Computed values

When ZrTaSiGe in Pmmm (at 12 GPa) is calculated with DFT (PBE), the longest distance from Si to its first shell of neighbours is 2.653 Å and the change in volume is -7.363 %. We ran r2SCAN meta-GGA on TiSiN2O in P21 (+1.5% biaxial strain in the (001) plane) and found that its longest distance from Si to its first shell of neighbours is 1.739 Å and its strain normal to the (001) plane is -1.437 %. We ran DFT (PBE) on PtPd2NiSi4 in Pm (+2.25% uniaxial strain along [010]) and found that its longest distance from Si to its first shell of neighbours is 2.928 Å and its mean transverse strain is -0.854 %. We ran r2SCAN meta-GGA on MoPt2Si3 in Pmc21 (+2% uniaxial strain along [100]) and found that its longest distance from Si to its first shell of neighbours is 2.746 Å and its mean transverse strain is -0.596 %. We ran DFT (PBE) on Co6HfZr2Si6 in C2/m (-0.75% uniaxial strain along [100]) and found that its longest distance from Si to its first shell of neighbours is 2.343 Å and its mean transverse strain is 0.213 %. When SiGe in C2/c (at 1 GPa) is calculated with r2SCAN meta-GGA, the longest distance from Si to its first shell of neighbours is 2.392 Å and the change in volume is -1.145 %. We ran DFT (PBEsol) on SnSi in Pmma (-2% biaxial strain in the (010) plane) and found that its longest distance from Si to its first shell of neighbours is 2.568 Å and its strain normal to the (010) plane is 2.084 %. When TiTaSiGe in Pmmn is calculated with r2SCAN meta-GGA, the longest distance from Si to its first shell of neighbours is 2.971 Å.